Computed values

DD-RSH-CAM run on rhombohedral LAO in R-3c, palladium substitutional on aluminum (remark: a charge may not be stable) finished: emission width at 300 K (hole capture at charge -1) = 0.80 eV
HSE06 ΔSCF on r²SCAN+rVV10 geometries run on amorphous InGaZnO4 surface at a coverage of 6.9 OH per nm², surface Zn atom (bonded to 4 O; 2.6 Å below the adsorbate-free surface's top heavy atom) beside the adsorbed product of the step O-GaEt2* + H2O → O-GaEt(OH)* + C2H6 (earlier: GaEt3 binds at O-H and loses Et as C2H6), coverage 0.86 per nm² (remark: its lab check passed, but had no case like this; one small patch, and a learned potential made the glass; the surface is metastable, as it has a lower form; its calibration, in a metal, may not carry over; the product may have lower forms) finished: core-level Zn 2p3/2 binding energy (from the vacuum level of the adsorbate-free surface, calibrated to one measured line) = 1026.33 eV
r²SCAN+rVV10 run on clean C54 TiSi2(001) surface, N atom (bonded to 2 H and C, and to Ti of the surface) of intact adsorbed MeNH2, coverage 0.64 per nm² (remark: the thin slab distorts; the surface is metastable, as it has a lower form) finished: bond length N-H = 1.02 Å, bond length N-C = 1.48 Å, bond length N-Ti (to the surface) = 2.24 Å, height above the adsorbate-free surface's top heavy atom = 2.3 Å
DFT-LDA run on Y-doped layered hexagonal AlN (8.33% of cation sites, layers held flat), clamped to the wurtzite phase's (0001) plane at -2% biaxial strain, one quasi-random Al44Y4N48 cell (remark: not checked against measurements) finished: lattice constant a = 3.086 Å, lattice constant c = 4.579 Å
r²SCAN+rVV10 run on a shorted capacitor of wurtzite Zn0.67Mg0.33O (0001) between Ni-ended NiAl(001) electrodes, 8 cation planes thick, ordered alloy with zigzag chains of the rarer cation, CsCl-type NiAl strained to fit the film, abrupt single-domain model (remark: not checked against measurements) finished: out-of-plane strain in the film's middle (relative to the bulk at the same in-plane lattice) = 0.1 %, mean out-of-plane polar cation-anion offset in the bulk = 0.61 Å
B3LYP-D4/C-PCM run on the aqueous cleavage of the W-O bond of WO2(OH)-OWO2OH (a cluster model of WO3) by HF2⁻, 6 further explicit waters, etchant at 1 mol/L, a path on which the metal first binds the new group (remark: this method missed its lab check; the metal has fewer neighbors than in many solids, so may react far more easily than its film; the metal may hold too few waters; ωB97M-V's barriers on metals are below measured ones; forms with a further bridge, which can be much lower, were left out) finished: Gibbs energy rise at 25 °C (between the two points that set ωB97M-V's barrier) = 61.5 kJ/mol
PBEsol on HSE06 geometries run on zinc(II) oxide (ZnO), complex of a copper substitutional on zinc and a magnesium substitutional on zinc, charge 0, spin 1/2, about C1 symmetry, nucleus: Zn with 4 O at 1.96 to 1.99 Å, 3.17 Å from the atom with the most spin finished: quadrupole coupling eQVzz/h of ⁶⁷Zn = 4.88 MHz, net spin on the atom (in its Voronoi cell) = 0.004 electrons
TASK on r²SCAN geometries run on bulk GaSb (F-43m) in which Ge substitutes for 6.25% of the Ga (N_Ge = 1.1×10²¹ cm⁻³), periodic array of neutral dopants, at the undoped r2SCAN+rVV10 lattice, no spin-orbit coupling (remark: not checked against measurements) finished: dopant scattering potential for electrons (rms matrix element times cell volume, between states 1.03 Å⁻¹ apart and 0.17 eV from the band edge) = 110 eV Å³